Task: estimate the optB88-vdW//rev-vdW-DF2 result for N2 adsorbed on Mo(110) precovered with 10.7 F per nm² (1.12 nm² cell) (remark: the same calculation in rev-vdW-DF2 missed its lab check on clean surfaces; the layer rearranges into a higher form than its reference, and a lower one may exist; the layer has a lower arrangement that the search missed).
Answer: binding energy to the surface (negative if bound) -0.89 eV and ΔE_ads relative to the clean surface (positive = weaker adsorption) 0.61 eV

Q: What does DFT (r2SCAN) give for Nb on Sn's site next to a vacancy of Sn in rutile SnO2 (space group P42/mnm) (charge -3, atom: O with 1 Nb at 1.82 Å and 1 Sn at 2.00 Å, 1.8 Å from the defect)?
A: The QTAIM atomic charge of O in the ground state is -1.11 e and the Δq_Bader(O) relative to the pristine bulk is 0.18 e.

Q: What does rev-vdW-DF2//r²SCAN+rVV10 give for the reaction [C5H7O2]* + MoO2Cl2 → Cl* + [C5H7O2]MoO2Cl* at a full inhibitor layer of acetylacetone (enol) (bound by Hacac + OH* → C5H7O2* + H2O; 3.6 per nm²), less one molecule per cell, on a-Al2O3 with a surface OH coverage of 7.2 per nm² (slab cell with a surface area of 1.11 nm²) (remark: not checked against measurements; a surface atom is drawn up, over an unknown barrier; from a constrained structure, not a true saddle; one patch of a glass that a learned potential made; the slab has a lower form; the top may be a constrained point on the way into the layer)?
A: The transition-state energy relative to the separated reactants is 0.32 eV and the activation energy Ea referenced to the adsorbed state is 0.62 eV.

Task: estimate the DFT (r2SCAN) result for an O atom (bonded to 1 In and 3 Zn; 3.01 Å from the defect) at an O vacancy holding two H (charge +2; as one H on metal and a hydroxyl; the missing O was bonded to 3 In and 1 Ga; nearest metals In at 2.1 Å, In at 2.2 Å, Ga at 2.3 Å, In at 2.4 Å and Ga at 3.4 Å) in amorphous InGaZnO4 (remark: such values missed their lab check; a learned potential made the glass).
Answer: ¹⁷O quadrupolar coupling constant C_Q 1.05 MHz and quadrupolar asymmetry parameter ηQ 0.20

Q: What does DFT (r2SCAN) give for a Hf atom occupying an Y lattice site in cubic Y2O3 (minimum-energy configuration at every charge state) (remark: not checked against measurements)?
A: The relaxation volume (charge state -1, electron reservoir at the VBM) is -1.0 Å^3, the charge-state -1 relaxation volume, Fermi level pinned to the conduction band edge is -5.4 Å^3, the (dE_f/dε_∥)_min over orientations, (001) biaxial strain, tension positive, q = -1, EF = E_VBM is 2 meV/%, the upper bound over defect orientations of the formation energy change per unit tensile biaxial strain in the (001) plane, charge -1, Fermi level at VBM is 14 meV/%, the rate of change of the formation energy with uniaxial-stress tensile strain along [110], q = -1, Fermi energy at the valence band edge, lowest value over orientations is -32 meV/% and the formation energy change per unit tensile strain under [110] uniaxial stress, highest value over orientations, q = -1, EF at the valence band maximum is 43 meV/%.

Q: What does PBE0-D3(BJ) give for gaseous CdBr?
A: The d(Cd-Br), centre to ligand is 2.491 Å, the q_IAO of the central Cd is 0.71 e and the Q_Bader of the central Cd is 0.52 e.

Task: estimate the rev-vdW-DF2 result for scission of surface-bound CH3CH(CH2)NC(CH2)NC(CH3)CH3 into surface-bound CH3CH(CH2)NC(CH2)N and CH3CCH3 on the Ni/Si termination of NiSi(111) (remark: this method missed its lab check; the surface itself rearranges).
Answer: activation energy from the adsorbed reactant 0.95 eV

Task: estimate the transition-state theory on ωB97M-V//r²SCAN+rVV10 result for the reaction O-H* + Ru(cymene)(chd) → O-Ru(chd)(cymene·H)* (Ru(cymene)(chd) = (1,3-cyclohexadiene)(p-cymene)ruthenium) on amorphous SiO2 with 4.1 OH per nm² (1.45 nm² cell, gas at 10 Pa) (remark: r2SCAN+rVV10 missed its lab check on sticking probabilities; a lower path may exist; one patch of a glass that a learned potential made; the adsorbed and transition states count from slightly different forms of the surface; the reference surface relaxed to a lower form; the slab has a lower form; with estimated vibrations).
Answer: log10[k(250 °C)/s⁻¹] for the adsorbed precursor state reacting -4.8

Q: What does harmonic transition-state theory on rev-vdW-DF2 give for AlFI* → AlF* + I* on Al/Ni-terminated NiAl(110) (remark: this method missed its lab check on barriers)?
A: The log10(kf/s⁻¹) at 200 °C is 11.2, the log10(kf/s⁻¹) at 300 °C is 11.5, the log10(kf/s⁻¹) at 400 °C is 11.7 and the log10(k_rev/s⁻¹) at 300 °C, per site at unit coverages is 10.4.

Q: What does hybrid DFT (HSE06) give for a P atom occupying a La lattice site in hexagonal La2O3 (space group No. 164) (remark: a further charge may be stable)?
A: The upper limit of the stable charge-state range is 2 e and the lowest stable charge state is 0.00 e.

Task: estimate the PBE0-D3(BJ)//ωB97X-D3(BJ) result for the gas-phase dissociative electron attachment e⁻ + GeH2(SMe2) → GeH(SMe2)⁻ (as loosely held pieces) + H (remark: not checked against measurements).
Answer: Eth (thermochemical, 0 K) 2.39 eV

Task: estimate the rev-vdW-DF2 on r²SCAN+rVV10 geometries result for the reaction Ti-O + H2O → Ti-OH + H-O of one molecule with one Ti-O bond in amorphous TiO2 (mean over 3 typical bonds) (remark: barely checked against measurements; a learned potential made the glass; probably about 0.2 eV too low, to judge by coupled cluster on molecules; the search is unsure in glasses with a metal; at some sites the attacked bond doesn't fully break; at some sites a higher saddle may lie on the way).
Answer: reaction barrier measured from the free molecule and the empty glass 1.27 eV